{"formula": "BiCuPtS3", "sg": "P212121", "case": "(001) surface, ending in Cu over 2 S, from the bulk band edges", "xc": "r2SCAN", "electron affinity χ [eV]": 4.36}
{"formula": "CaYCuSe2S", "sg": "Cmcm, No. 63", "case": "(010)-oriented surface, terminated by Ca over 2 Se, from the bulk band edges", "xc": "r2SCAN", "electron affinity χ [eV]": 2.25}